Relaxed structures from a DFT study of interstitial O at the As core of the 90° Shockley partial in BAs (F-43m)

They can include metastable forms and reference structures, such as a clean host or a free molecule. Learned potentials proposed many of the starting structures, and made any amorphous part.

The defect in the dipole's cell (As288B288O), relaxed in r2SCAN:
577
Lattice="16.5858 -16.6472 0.0114 18.557 16.6472 -0.0169 0 0 13.5337" pbc="T T T"
As 17.335 -14.202 0.031
B 19.245 -13.494 0.028
As 13.292 -11.431 0.027
As 19.157 -11.422 0.019
B 15.244 -10.731 0.025
B 21.073 -10.703 0.012
As 9.28 -8.665 0.027
As 21.042 -8.65 0.008
As 15.207 -8.65 0.018
B 11.257 -7.955 0.008
B 17.165 -7.963 0.014
As 17.181 -5.887 0.012
B 24.933 -5.262 0.014
B 7.256 -5.168 0.013
B 13.265 -5.171 0.01
B 19.145 -5.201 0.007
As 24.963 -3.211 0.023
As 7.189 -3.076 0.004
As 13.343 -3.085 0.009
As 19.225 -3.128 0.006
B 3.212 -2.428 0.024
B 15.357 -2.413 0.008
As 32.363 -0.368 0.005
As 15.575 -0.34 0.021
B 0.988 0.357 0.035
B 17.561 0.351 0
As 17.794 2.423 0.006
As 6.492 2.487 0.007
As 12.064 2.552 0.022
B 25.828 3.022 0.036
B 19.784 3.117 0.003
B 31.946 3.139 0.029
B 14.001 3.176 0.007
As 25.849 5.14 0.02
As 14.077 5.225 0.005
As 19.89 5.193 0.004
B 16.02 5.903 0.001
B 21.873 5.875 0.008
B 27.837 5.866 0.021
As 16.052 7.964 0
As 21.905 7.962 0.006
B 12.191 8.635 0.009
B 17.992 8.66 0
B 23.874 8.656 0.011
As 12.183 10.674 0.024
As 17.974 10.732 -0.003
As 23.858 10.753 0.004
B 14.104 11.375 -0.008
B 19.911 11.434 0
As 19.834 13.511 0
B 15.942 14.185 -0.003
B 26.903 -2.581 0.102
As 2.989 -0.337 0.067
B 30.426 0.322 0.068
B 6.742 0.393 0.078
As 30.004 2.395 0.058
B 11.605 0.569 0.296
As 27.199 -0.586 0.416
B 9.952 0.564 0.991
As 9.328 2.539 1.525
As 10.304 -3.004 1.591
As 29.481 -0.555 1.601
B 7.364 5.965 1.641
As 14.417 -14.209 1.724
B 16.341 -13.496 1.722
As 16.242 -11.424 1.714
As 22.042 -11.399 1.693
B 12.259 -10.775 1.717
B 18.177 -10.729 1.71
As 12.238 -8.664 1.706
As 18.139 -8.658 1.704
As 23.932 -8.653 1.676
B 8.289 -7.955 1.717
B 14.214 -7.964 1.71
B 20.081 -7.963 1.7
B 25.875 -8.008 1.691
As 25.872 -5.981 1.698
As 14.231 -5.871 1.708
As 20.095 -5.899 1.698
As 8.289 -5.832 1.702
B 27.803 -5.327 1.745
B 16.214 -5.192 1.705
B 22.044 -5.221 1.692
B 10.281 -5.12 1.652
As 22.108 -3.154 1.691
As 4.242 -3.102 1.718
As 16.295 -3.113 1.706
B 29.699 -2.583 1.695
B 24.059 -2.493 1.705
B 6.198 -2.364 1.731
B 12.388 -2.352 1.683
B 18.284 -2.426 1.696
As 18.482 -0.353 1.688
As 24.224 -0.408 1.67
B 20.483 0.342 1.662
B 14.697 0.365 1.724
B 33.249 0.352 1.696
As 14.901 2.44 1.7
As 20.744 2.411 1.688
As 3.643 2.455 1.711
B 28.872 2.998 1.727
B 16.864 3.124 1.698
B 22.781 3.076 1.69
B 5.52 3.193 1.69
B 11.179 3.304 1.683
As 28.827 5.133 1.71
As 16.966 5.195 1.693
As 22.858 5.168 1.697
As 11.204 5.306 1.69
B 24.858 5.838 1.719
B 13.142 5.932 1.694
B 18.927 5.89 1.695
As 13.16 7.967 1.699
As 18.965 7.966 1.693
As 24.877 7.958 1.706
B 15.09 8.653 1.692
B 20.924 8.662 1.695
As 15.074 10.707 1.69
As 20.909 10.746 1.694
B 16.994 11.418 1.691
B 22.863 11.457 1.697
As 16.921 13.486 1.686
B 18.831 14.201 1.693
As 18.627 16.293 1.705
As 27.798 -3.301 1.786
As 12.73 -0.283 1.767
B 3.965 0.376 1.771
As 26.736 2.318 1.777
As 6.033 -0.266 1.869
B 26.174 0.287 1.925
As 9.846 -0.237 3.028
B 8.35 3.274 3.247
B 9.405 -2.297 3.292
As 32.288 -0.383 3.346
B 23.298 0.303 3.339
B 30.251 0.319 3.315
As 8.331 5.295 3.311
As 17.337 -14.203 3.411
B 19.245 -13.491 3.411
As 13.285 -11.444 3.406
As 19.154 -11.425 3.401
B 15.24 -10.74 3.403
B 21.073 -10.722 3.392
As 9.279 -8.676 3.406
As 15.205 -8.658 3.399
As 21.038 -8.667 3.389
B 17.163 -7.968 3.396
B 22.969 -7.986 3.373
B 11.251 -7.949 3.392
As 17.18 -5.893 3.393
As 22.969 -5.947 3.381
As 11.257 -5.83 3.372
B 24.91 -5.324 3.382
B 13.254 -5.157 3.4
B 19.141 -5.204 3.389
B 7.307 -5.106 3.402
As 24.921 -3.306 3.385
As 30.642 -3.219 3.395
As 13.31 -3.062 3.408
As 19.219 -3.132 3.385
As 7.296 -2.97 3.395
B 3.198 -2.433 3.403
B 15.342 -2.407 3.403
B 21.181 -2.447 3.379
As 21.346 -0.371 3.367
As 2.974 -0.341 3.42
As 15.555 -0.334 3.438
B 1 0.358 3.398
B 11.79 0.395 3.442
B 17.566 0.352 3.406
As 17.799 2.424 3.39
As 23.713 2.363 3.413
As 29.971 2.392 3.393
As 12.027 2.48 3.37
As 6.47 2.555 3.395
B 13.976 3.14 3.389
B 19.792 3.115 3.384
B 31.931 3.122 3.39
As 25.842 5.132 3.436
As 14.064 5.204 3.385
As 19.894 5.194 3.385
B 27.838 5.845 3.407
B 16.014 5.885 3.384
B 21.88 5.878 3.387
B 10.251 5.964 3.373
As 16.05 7.946 3.38
As 10.251 7.987 3.383
As 21.914 7.971 3.386
B 12.194 8.629 3.394
B 17.99 8.652 3.385
B 23.889 8.675 3.393
As 12.189 10.659 3.41
As 17.974 10.724 3.381
As 23.885 10.787 3.386
B 14.102 11.373 3.388
B 19.909 11.426 3.384
As 19.83 13.501 3.381
B 15.938 14.179 3.375
B 26.818 -2.602 3.485
B 25.811 3.013 3.476
B 6.923 0.56 3.695
As 26.501 -0.598 3.765
B 8.568 0.555 4.403
As 24.22 -0.572 4.919
As 9.189 2.519 4.926
As 10.291 -3.004 5.042
As 29.472 -0.407 5.003
B 7.371 5.95 5.028
As 14.396 -14.216 5.1
B 16.329 -13.506 5.102
As 16.234 -11.432 5.097
As 22.038 -11.392 5.091
B 12.282 -10.747 5.097
B 18.171 -10.736 5.093
As 12.253 -8.651 5.084
As 18.133 -8.666 5.088
As 23.934 -8.659 5.062
B 8.289 -7.964 5.098
B 14.222 -7.958 5.089
B 20.073 -7.975 5.081
B 25.871 -7.996 5.082
As 25.867 -5.968 5.087
As 14.238 -5.871 5.085
As 20.083 -5.915 5.08
As 8.29 -5.841 5.09
B 27.805 -5.32 5.108
B 16.22 -5.193 5.085
B 22.026 -5.247 5.072
B 10.275 -5.122 5.07
As 27.788 -3.292 5.134
As 22.071 -3.197 5.069
As 4.223 -3.121 5.087
As 16.305 -3.116 5.085
B 24.009 -2.587 5.06
B 29.654 -2.518 5.067
B 6.157 -2.368 5.085
B 18.293 -2.426 5.081
B 12.339 -2.346 5.121
As 18.494 -0.352 5.09
B 20.474 0.346 5.07
B 33.225 0.346 5.051
B 3.845 0.371 5.125
B 14.58 0.371 5.144
As 14.885 2.439 5.089
As 20.732 2.417 5.082
As 3.638 2.46 5.092
B 16.86 3.12 5.081
B 22.751 3.097 5.084
B 28.951 3.087 5.112
B 5.522 3.212 5.092
B 11.128 3.174 5.058
As 11.175 5.231 5.06
As 16.963 5.194 5.079
As 22.849 5.18 5.085
As 28.878 5.177 5.094
B 13.12 5.895 5.077
B 18.927 5.886 5.078
B 24.847 5.857 5.105
As 13.147 7.942 5.081
As 18.964 7.962 5.077
As 24.872 7.966 5.09
B 15.087 8.624 5.07
B 20.922 8.655 5.079
As 15.079 10.672 5.063
As 20.905 10.738 5.076
B 16.993 11.411 5.072
B 22.855 11.444 5.077
As 16.926 13.485 5.067
B 18.838 14.199 5.073
As 18.634 16.292 5.065
As 5.797 -0.287 5.176
As 12.498 -0.259 5.241
As 26.982 2.348 5.157
B 27.513 0.301 5.26
As 8.675 -0.267 6.407
B 30.422 0.331 6.645
As 30.657 -3.277 6.718
B 9.135 -2.328 6.667
As 21.431 -0.381 6.726
As 32.354 -0.379 6.747
B 23.487 0.302 6.697
As 23.758 2.37 6.746
B 8.347 3.254 6.66
As 8.321 5.279 6.715
B 10.248 5.941 6.749
B 14.108 11.336 6.742
As 17.329 -14.204 6.796
B 19.241 -13.496 6.793
As 13.286 -11.439 6.791
As 19.154 -11.426 6.785
B 15.24 -10.737 6.79
B 21.07 -10.708 6.778
As 9.283 -8.676 6.791
As 15.204 -8.654 6.784
As 21.038 -8.656 6.774
B 11.257 -7.959 6.774
B 17.163 -7.966 6.781
B 22.972 -7.975 6.757
As 11.272 -5.852 6.754
As 17.18 -5.889 6.779
As 22.977 -5.931 6.764
B 24.917 -5.284 6.777
B 7.256 -5.168 6.78
B 13.265 -5.172 6.776
B 19.144 -5.204 6.774
As 24.933 -3.243 6.778
As 7.189 -3.077 6.772
As 13.343 -3.086 6.776
As 19.224 -3.13 6.774
B 26.857 -2.637 6.837
B 21.196 -2.451 6.763
B 3.212 -2.428 6.793
B 15.357 -2.414 6.775
As 2.986 -0.338 6.836
As 15.575 -0.34 6.789
B 0.982 0.355 6.807
B 6.742 0.393 6.847
B 17.56 0.351 6.77
As 17.794 2.423 6.774
As 29.991 2.38 6.806
As 6.492 2.486 6.774
As 12.064 2.552 6.789
B 25.833 3.008 6.808
B 19.784 3.117 6.772
B 31.938 3.128 6.789
B 14.001 3.176 6.774
As 25.853 5.131 6.787
As 14.076 5.225 6.773
As 19.89 5.193 6.773
B 27.844 5.847 6.784
B 16.02 5.901 6.771
B 21.873 5.875 6.777
As 10.248 7.969 6.755
As 16.052 7.96 6.77
As 21.905 7.961 6.774
B 12.188 8.627 6.774
B 17.993 8.659 6.768
B 23.875 8.655 6.78
As 12.177 10.663 6.786
As 17.975 10.731 6.767
As 23.858 10.752 6.773
B 19.912 11.433 6.768
As 19.835 13.51 6.77
B 15.939 14.171 6.755
As 27.126 -0.636 7.067
B 11.605 0.569 7.063
B 9.952 0.563 7.758
As 29.369 -0.753 7.934
As 9.328 2.539 8.292
As 23.928 -8.657 8.443
B 10.281 -5.122 8.419
As 10.304 -3.005 8.358
B 29.683 -2.67 8.403
B 12.388 -2.352 8.45
As 24.252 -0.415 8.441
B 20.488 0.341 8.432
B 7.362 5.962 8.408
As 14.405 -14.205 8.493
B 16.334 -13.497 8.487
As 16.24 -11.424 8.481
As 22.04 -11.401 8.46
B 12.264 -10.773 8.484
B 18.176 -10.73 8.476
As 12.24 -8.664 8.471
As 18.139 -8.658 8.471
B 8.292 -7.961 8.482
B 14.216 -7.963 8.477
B 20.081 -7.963 8.467
B 25.87 -8.015 8.458
As 25.862 -5.991 8.464
As 14.232 -5.87 8.475
As 20.096 -5.899 8.466
As 8.291 -5.835 8.467
B 27.791 -5.343 8.509
B 16.215 -5.192 8.472
B 22.045 -5.223 8.459
As 27.764 -3.322 8.539
As 22.112 -3.155 8.461
As 4.241 -3.102 8.486
As 16.296 -3.112 8.474
B 24.066 -2.5 8.471
B 6.197 -2.364 8.498
B 18.286 -2.426 8.465
As 18.484 -0.353 8.456
As 12.73 -0.283 8.534
B 3.961 0.376 8.539
B 14.696 0.365 8.491
B 33.211 0.352 8.461
As 26.761 2.303 8.545
As 14.9 2.44 8.468
As 20.747 2.41 8.455
As 3.64 2.454 8.477
B 28.891 2.98 8.516
B 16.863 3.125 8.467
B 22.784 3.073 8.459
B 5.517 3.192 8.456
B 11.178 3.304 8.45
As 28.837 5.122 8.478
As 16.965 5.196 8.463
As 22.861 5.165 8.464
As 11.204 5.307 8.457
B 24.863 5.831 8.487
B 13.141 5.933 8.462
B 18.927 5.891 8.463
As 13.157 7.969 8.468
As 18.965 7.967 8.462
As 24.879 7.954 8.472
B 15.088 8.655 8.462
B 20.923 8.663 8.463
As 15.07 10.71 8.46
As 20.908 10.747 8.462
B 16.99 11.421 8.458
B 22.862 11.458 8.464
As 16.914 13.49 8.456
B 18.824 14.203 8.458
As 18.603 16.294 8.47
As 6.031 -0.266 8.637
B 26.223 0.269 8.687
O 29.08 0.023 9.453
As 9.846 -0.237 9.795
B 8.35 3.275 10.015
B 22.97 -7.983 10.141
As 22.973 -5.944 10.15
As 11.258 -5.83 10.139
B 21.189 -2.446 10.149
B 9.405 -2.297 10.058
As 21.361 -0.371 10.133
As 32.233 -0.365 10.119
B 23.318 0.299 10.107
As 12.026 2.481 10.138
As 8.331 5.297 10.079
B 10.251 5.967 10.141
As 17.969 10.728 10.15
As 19.824 13.505 10.148
B 15.927 14.197 10.14
As 17.332 -14.201 10.178
B 19.242 -13.49 10.177
As 13.302 -11.417 10.176
As 19.153 -11.424 10.168
B 15.25 -10.723 10.171
B 21.073 -10.721 10.159
As 9.281 -8.677 10.171
As 21.039 -8.665 10.156
As 15.212 -8.648 10.167
B 17.168 -7.961 10.163
B 11.252 -7.948 10.159
As 17.185 -5.888 10.161
B 24.916 -5.319 10.152
B 13.254 -5.156 10.167
B 19.145 -5.201 10.157
B 7.308 -5.107 10.167
As 24.933 -3.299 10.158
As 30.628 -3.182 10.161
As 13.31 -3.061 10.174
As 19.225 -3.13 10.154
As 7.296 -2.971 10.161
B 3.193 -2.432 10.169
B 15.342 -2.406 10.17
As 2.965 -0.34 10.185
As 15.555 -0.334 10.205
B 0.986 0.359 10.163
B 11.79 0.395 10.209
B 17.566 0.352 10.173
As 17.799 2.424 10.157
As 23.723 2.36 10.179
As 30.012 2.471 10.226
As 6.469 2.556 10.162
B 25.826 2.999 10.244
B 13.976 3.141 10.156
B 19.792 3.115 10.15
B 31.956 3.165 10.172
As 25.85 5.124 10.203
As 14.063 5.207 10.153
As 19.895 5.194 10.151
B 27.843 5.843 10.175
B 16.012 5.89 10.153
B 21.88 5.878 10.153
As 10.25 7.99 10.151
As 16.046 7.954 10.151
As 21.914 7.971 10.152
B 12.193 8.637 10.163
B 17.987 8.656 10.152
B 23.89 8.674 10.158
As 12.184 10.67 10.181
As 23.886 10.786 10.152
B 14.091 11.398 10.153
B 19.905 11.429 10.151
B 26.833 -2.595 10.265
B 30.198 0.406 10.275
B 6.923 0.561 10.462
As 26.557 -0.586 10.574
B 8.569 0.556 11.169
As 24.253 -0.564 11.687
As 9.189 2.52 11.693
As 23.937 -8.653 11.83
B 20.076 -7.971 11.849
As 20.088 -5.911 11.848
B 22.032 -5.241 11.841
B 10.275 -5.122 11.836
As 22.085 -3.191 11.84
As 10.291 -3.003 11.809
B 24.025 -2.576 11.833
B 18.294 -2.425 11.847
B 20.477 0.346 11.832
B 33.207 0.352 11.816
As 20.734 2.417 11.846
B 16.859 3.121 11.847
B 22.753 3.096 11.847
B 11.128 3.175 11.825
As 11.176 5.234 11.828
As 16.963 5.195 11.845
As 22.85 5.18 11.85
B 13.121 5.899 11.844
B 18.927 5.887 11.844
B 7.372 5.954 11.796
As 13.146 7.949 11.85
As 18.964 7.963 11.842
B 15.082 8.642 11.84
B 20.922 8.656 11.844
As 15.069 10.7 11.836
As 20.904 10.739 11.841
B 16.988 11.421 11.839
B 22.855 11.444 11.842
As 16.915 13.495 11.834
B 18.829 14.205 11.839
As 18.62 16.298 11.835
As 14.403 -14.205 11.874
B 16.334 -13.501 11.873
As 16.238 -11.426 11.865
As 22.039 -11.389 11.858
B 12.287 -10.733 11.868
B 18.174 -10.732 11.861
As 18.136 -8.661 11.856
As 12.256 -8.643 11.854
B 8.289 -7.962 11.863
B 14.225 -7.952 11.857
B 25.875 -7.987 11.851
As 25.875 -5.955 11.859
As 14.24 -5.867 11.853
As 8.29 -5.841 11.856
B 27.811 -5.3 11.885
B 16.222 -5.19 11.852
As 27.804 -3.265 11.922
As 4.221 -3.121 11.853
As 16.306 -3.115 11.852
B 29.664 -2.478 11.862
B 6.156 -2.368 11.851
B 12.339 -2.346 11.887
As 18.496 -0.352 11.854
As 5.796 -0.286 11.941
B 3.843 0.372 11.889
B 14.58 0.371 11.91
As 14.885 2.439 11.856
As 27.001 2.355 11.942
As 3.638 2.461 11.858
B 28.962 3.13 11.906
B 5.522 3.213 11.859
As 28.878 5.202 11.877
B 24.848 5.857 11.868
As 24.873 7.966 11.854
As 29.522 -0.381 11.987
As 12.498 -0.259 12.007
B 27.548 0.313 12.12
As 8.675 -0.267 13.173
B 9.135 -2.327 13.433
B 8.347 3.255 13.427
B 22.979 -7.965 13.524
As 22.987 -5.918 13.533
As 11.272 -5.849 13.522
As 30.645 -3.223 13.526
B 21.196 -2.448 13.528
As 21.43 -0.378 13.489
B 23.479 0.304 13.455
As 23.756 2.373 13.509
As 8.323 5.281 13.482
B 10.25 5.944 13.516
As 10.252 7.975 13.523
